{"formula": "Ti2TaCo3(001)", "sg": "Imma", "case": "11.8 Å slab", "xc": "EAM (force field)", "surface energy [J/m²]": 2.11}